We ran r²SCAN on r²SCAN+rVV10 geometries on one triplet O2 molecule in amorphous SiBCN with 8% H (modelled as Si28B24N54C8H10) (at one cell's bottleneck, in a ring of 5 Si, 4 B, 1 C and 8 N atoms, centred 1.67 Å from the nearest atom of the undisturbed glass, closest contact O to H 1.85 Å) (remark: not checked against measurements; the glass is a bond-switching model; the search can miss sites where the gas takes an electron or reacts; for the intact gas, which may also react with the glass; another electronic state may be lower) and found that its barrier to permeation (highest point of the easiest path through the glass, relative to the free gas) is 0.56 eV and its barrier to diffusion (highest point of the easiest path through the glass, relative to the lowest site) is 0.68 eV. When MoOCl4 adsorbed on a full inhibitor layer of (dimethylamino)trimethylsilane (bound by SiMe3(NMe2) + H* → SiC3H9* + C2H7N; 2.8 per nm²) on amorphous SiO2 with 4.1 OH per nm² (1.45 nm² cell) is calculated with HSE06-D3(BJ)//r²SCAN+rVV10 (remark: not checked against measurements; one patch of a glass that a learned potential made; the slab has a lower form), the molecular adsorption energy (negative if bound) is -0.63 eV. We ran ωB97M-V//ωB97X-D3(BJ) on the gas-phase dissociative electron attachment e⁻ + SnCl3(OiPr) → SnCl3 + OiPr⁻ (remark: not checked against measurements) and found that its thermochemical threshold energy at 0 K is 1.42 eV. When the reaction of adsorbed Si$_{3}$H$_{8}$ with adsorbed Cl to form adsorbed SiH$_{3}$SiH$_{2}$SiH$_{2}$ and adsorbed HCl on the Si-terminated (110) facet of Mo$_{3}$Si is calculated with r²SCAN+rVV10//rev-vdW-DF2 (remark: the same calculation in rev-vdW-DF2 missed its lab check), the activation barrier from the separately adsorbed reactants is 1.17 eV. When CH2CCH2 adsorbed on Al-terminated RuAl(100) is calculated with optB88-vdW//rev-vdW-DF2 (remark: the same calculation in rev-vdW-DF2 missed its lab check), the adsorption energy (negative if bound) is -1.83 eV and the formation energy (against CH4(g) and H2(g)) is 2.82 eV. We ran harmonic transition-state theory on r²SCAN+rVV10//rev-vdW-DF2 on the reaction Ru(Me-amd)2(CO)2* + H* → Ru(Me-amd)(CO)2* + HMe-amd* on Ru(0001) precovered with 10.1 H per nm² (1.59 nm² cell, HMe-amd: N,N'-dimethylacetamidine, Me-amd: N,N'-dimethylacetamidinate) (remark: the same calculation in rev-vdW-DF2 missed its lab check on clean surfaces' barriers; the search may have missed a lower arrangement of the layer; the barrier may be too low, as DFT didn't follow the whole path; DFT didn't follow the whole path; may be too fast, as any rise to the separated fragments isn't counted) and found that its log10 of the forward rate constant in s⁻¹ (200 °C, per site at unit coverages) is 2.8, its log10 of the forward rate constant in s⁻¹ (300 °C, per site at unit coverages) is 4.6 and its log10 of the forward rate constant in s⁻¹ (400 °C, per site at unit coverages) is 5.8. When gaseous RuH(PF3)4 (name: hydridotetrakis(trifluorophosphine)ruthenium) is calculated with r²SCAN-D4//ωB97X-D3(BJ) (remark: not checked against measurements), the vertical ionization energy is 8.02 eV, the adiabatic ionization energy is 7.30 eV, the vertical electron affinity is 2.29 eV, the adiabatic electron affinity is 3.35 eV and the anion vertical detachment energy is 4.46 eV. When polar orthorhombic (Pca21) HfO2 with Zr on 50% of the cation sites, with the dopants filling adjacent cation planes in turn, normal to the polar phase's a axis (stress-free, Hf16Zr16O64 cell, lowest unconstrained path found for polarization reversal in 32 formula units) is calculated with HSE06 on r²SCAN+rVV10 geometries, the theoretical band gap (at the transition state) is 5.6 eV. We ran r²SCAN+rVV10 on the reaction Ru(tmm)(CO)3 → Ru(tmm)(CO)2* + CO* (Ru(tmm)(CO)3 = tricarbonyl(trimethylenemethane)ruthenium) on bare Ir(111) (1.02 nm² cell) and found that its Bader charge of the reacting Ir atom at the transition state is 0.04 e, its Bader charge of the reacting Ru atom at the transition state is 0.72 e and its Bader charge of the reacting C atom at the transition state is 0.92 e. When an O atom (neighbours Ga at 1.83 Å (which has 5 O), Ga at 1.88 Å (5 O), Zn at 1.93 Å (5 O); 3.88 Å from the defect) at interstitial H (charge -1; as H on metal; nearest metals Zn at 1.6 Å, Ga at 2.2 Å, Ga at 2.4 Å, Ga at 2.9 Å and Ga at 3.0 Å) in amorphous gallium-zinc oxide (1:1 Ga:Zn) is calculated with HSE06 on r²SCAN geometries (remark: such values missed their lab check; a learned potential made the glass; usually not the lowest form at this charge), the quadrupole coupling C_Q of ¹⁷O is 4.28 MHz and the field-gradient asymmetry η is 0.79. We ran r²SCAN ΔSCF on an O atom (neighbours Ga at 1.84 Å (which has 4 O), Ga at 1.92 Å (4 O), In at 2.24 Å (5 O), In at 2.46 Å (6 O); 3.13 Å from the defect) at an O vacancy (charge +2; the missing O was bonded to 1 In, 1 Ga and 1 Zn; nearest metals Zn at 1.7 Å, In at 2.1 Å, Ga at 2.9 Å, Zn at 3.2 Å and Zn at 3.5 Å) in amorphous InGaZnO$_{4}$ generated with a cooling rate of 270 K/ps (remark: not checked against measurements; a learned potential made the glass; includes a lasting rearrangement of the glass; without the cell's charged background, about 0.2 eV higher per unit of positive charge) and found that its core-level O 1s binding-energy shift (relative to its element's mean in the defect-free film) is 1.03 eV. When an extra Rb atom in amorphous SiO2 (charge +1, mean over cells) is calculated with HSE06 on r²SCAN geometries (remark: the same calculation in r2SCAN missed its lab check; a learned potential made the glass), the barrier to migrate 10 Å from its lowest site is 1.05 eV. We ran B2GP-PLYP-D3(BJ)//ωB97X-D3(BJ) on the reaction Ru(CO)$_{3}$(PH$_{3}$)(g) → Ru(CO)$_{2}$(PH$_{3}$)(g) + CO(g) (remark: not checked against measurements) and found that its bond dissociation energy at 0 K is 1.93 eV. When a Pca2_1 HfO$_{2}$ (110) slab in vacuum (8 cation layers) (polar along c, each face carrying 3 HCl per 36 Å² surface cell) is calculated with r²SCAN+rVV10 (remark: not checked against measurements; some molecules are loosely bound and turn easily; sensitive to the arrangement of H), the magnitude of the difference between its faces' vacuum levels is 0.18 eV and the change in ionisation energy from the bare film (from the bulk band edge, mean of both faces) is 2.37 eV. When TS2 for cleavage of the Si–O bond of the SiO$_{2}$ model cluster Si(OH)$_{3}$-OSi(OH)$_{3}$ by H$_{2}$SO$_{4}$ in water (3 further explicit waters, etchant at 1 mol/L, its parts already together, associative path; at this point: H transfer) is calculated with ωB97M-V/SMD//B3LYP-D4, the Si-O Wiberg bond order (bond to the leaving group) is 0.44, the intrinsic atomic orbital charge on the central Si is 1.86 e and the intrinsic atomic orbital charge on the leaving O is -0.92 e. When Ru diffusing by the vacancy mechanism in hafnium diboride (No. 191) (substitutional on the Hf site, paired with a Hf vacancy, chemical potentials limited by the elemental phases or spontaneous vacancy formation, competing compounds neglected) is calculated with PBEsol on r²SCAN geometries (remark: the same calculation in r2SCAN missed its lab check; may not be converged with the cell's size; a lower path may be missing; diffusion in real samples may be far faster), the activation energy of diffusion with equilibrium vacancies (Hf-rich) is 10.13 eV and the activation energy of diffusion with equilibrium vacancies (B-rich) is 6.90 eV. We ran optB88-vdW//rev-vdW-DF2 on the loss of H from cyclo[CH$_{2}$CH$_{2}$CHCHCH](a) to yield CpH(a) + H(a) on Al$_{3}$Ti (Al-terminated (110) surface) (remark: not checked against measurements) and found that its reaction energy (each species adsorbed separately) is 0.38 eV. When an isolated pair of neutral Se and Br atoms (lowest electronic state found, relative to the separate atoms) is calculated with scalar-relativistic CCSD(T) (remark: not checked against measurements), the interaction energy (1.2 Å apart) is 62.46 eV, the interaction energy (1.3 Å apart) is 40.36 eV, the interaction energy (1.4 Å apart) is 25.39 eV, the interaction energy (1.5 Å apart) is 15.32 eV, the interaction energy (1.6 Å apart) is 8.624 eV and the interaction energy (1.8 Å apart) is 1.410 eV. We ran ωB97X-D3(BJ) on gaseous B(OEt)3⁺ (doublet, cation of: triethoxyborane (TEB)) and found that its shortest B-O distance (center to ligand) is 1.330 Å, its longest B-O distance (center to ligand) is 1.502 Å, its smallest O-B-O angle is 113 degrees and its largest O-B-O angle is 130 degrees. We ran DFT-HSE06 on the Ir interstitial (Ir$_\text{i}$) in gallium(III) arsenide (total spin moment of 1 μB in the 0 charge state and 0 μB in the -1 charge state) and found that its mass-weighted displacement ΔQ between the charge states (0/-1) is 5.19 amu^½ Å and its largest displacement of an atom between the charge states (0/-1) is 0.29 Å. When Cl on O's site next to a vacancy of O in α-Al2O3 (R-3c) (in the lowest form on its migration path) is calculated with DFT-PBEsol (remark: a rival form or path lies close; the pair may not be bound; not checked against measurements), the lowest principal value of the elastic dipole (positive if it expands the crystal) (charge +3, Fermi level at the valence band top) is 11.7 eV, the middle principal value of the elastic dipole (positive if it expands the crystal) (charge +3, Fermi level at the valence band top) is 17.6 eV and the highest principal value of the elastic dipole (positive if it expands the crystal) (charge +3, Fermi level at the valence band top) is 46.7 eV. We ran DFT-PBEsol on Zn-doped wurtzite BeO with Zn on 8.33% of cation sites (fully relaxed Be$_{44}$Zn$_{4}$O$_{48}$ supercell, one special quasi-random structure) (remark: not checked against measurements) and found that its static permittivity perpendicular to c (at fixed strain) is 7.26, its static permittivity along c (at fixed strain) is 8.11, its optical permittivity perpendicular to c is 3.24 and its optical permittivity along c is 3.30. When amorphous TaSi$_{2}$ (a-TaSi$_{2}$) (quenched from the melt, no thermal motion) is calculated with LDA + Kubo-Greenwood on PBEsol geometries (remark: the same calculation in r2SCAN missed its lab check on glasses; such Si-rich glasses come out far too low; a learned potential made the glass), the residual resistivity is 179 μΩ cm. We ran DFT-HSE06 on Hf_Ga with added H near the a-HfO$_{2}$/a-InGaZnO$_{4}$ interface (in the amorphous InGaZnO$_{4}$, 2.9 Å away from interface 1) (remark: one site in one model; shallow levels aren't counted) and found that its stable charge across the gap of amorphous InGaZnO4 is 2 e.